Calculations on the (100) Ba2Al2S5 surface (C2/c) (top layer S, then S and Ba, from the bulk band edges) with HSE06 yield an electron affinity of 2.36 eV.

With r²SCAN, we obtain for the (101) YPd5Al2 surface (I4/mmm) (top layer Pd, then Al, Pd and Y) a work function of 4.32 eV.